H-saturated Si(100)-2×1 (two H per dimer, one on each Si), band of the scissor of CH2 bonded to C and Si (one mode per cell) at the reacting site after the step Si-H* + Si(nPr)Cl3 → Si-Si(nPr)Cl2* + HCl, 1.2 nm² supercell by r2SCAN+rVV10 (remark: not checked against measurements; this method's intensities are noisy on Si and Ge, and weak ones by twofold or more; the product may have lower forms) -> infrared intensity (per cell, field normal to the surface) 2.0 km/mol
α-cristobalite SiO2(101) with 4.9 single silanols per nm², band of the Si-O stretch of OH bonded to Si (mixed with the motion of the slab's own bonds; the higher in wavenumber of 2 such; one mode per cell) at the reacting site after the step O-SiH2I* + H2O → O-SiH2(OH)* + HI (earlier: SiH2I2 binds at O-H and loses I as HI), 1.6 nm² cell by rev-vdW-DF2 (remark: not checked against measurements; the product may have lower forms) -> infrared intensity (per cell, field normal to the surface) 110 km/mol
clean β-Si3N4(0001) slab, band of the N-C stretch of CH2 bonded to C and N (mixed with the rock of CH3 bonded to C; the 3rd highest in wavenumber of 3 such; one mode per cell) at the reacting site after the step Hf(NEtMe)4 → Hf(NEtMe)3* + NEtMe*, 1.5 nm² supercell by DFT (PBEsol) (remark: not checked against measurements; the product may have lower forms) -> infrared intensity (per cell, field normal to the surface) 2.9 km/mol
Ge(100)-(2×1):H,OH (one of each per dimer, OH at the same end of every dimer in a row), band of the bend of OH bonded to Ge (the lower in wavenumber of 2 such; one mode per cell) at the reacting site after the step O-H* + Hf(NEtMe)4 → O-Hf(NEtMe)3* + HNEtMe, 1.3 nm² supercell by r2SCAN+rVV10 (remark: not checked against measurements; this method's intensities are noisy on Si and Ge, and weak ones by twofold or more; the product may have lower forms) -> infrared intensity (per cell, field normal to the surface) 21 km/mol